Computed values

| compound | symmetry | case | functional | remark | result |
|---|---|---|---|---|---|
| diamond cubic Si | Fd-3m | B on Si's site next to interstitial Mn, charge 0, spin 2, about Cs symmetry, nucleus: Mn with 1 B at 2.25 Å and 9 Si at 2.41 to 2.81 Å, part of the defect and with the most spin | HSE | not checked against measurements | manganese-55 quadrupolar coupling constant -31.9 MHz; η_Q 0.23 |
| amorphous Al₂O₃ with 7.2 OH/nm² | - | reaction O-H* + MoCl5 → O-MoCl4* + HCl at a full inhibitor layer of ethanol (bound by EtOH + OH* → C2H5O* + H2O; 5.4 per nm²), 1.11 nm² supercell, gas pressure 10 Pa | transition-state theory on r2SCAN+rVV10 | not checked against measurements; from a constrained structure, not a true saddle; one patch of a glass that a learned potential made; the slab has a lower form; with estimated vibrations | log₁₀ of the net reaction rate per surface site (s⁻¹) at 250 °C, side reactions ignored -12.2; log₁₀ of the net reaction rate per surface site (s⁻¹) at 400 °C, side reactions ignored -10.0; log₁₀ of the net reaction rate per surface site (s⁻¹) at 550 °C, side reactions ignored -8.6 |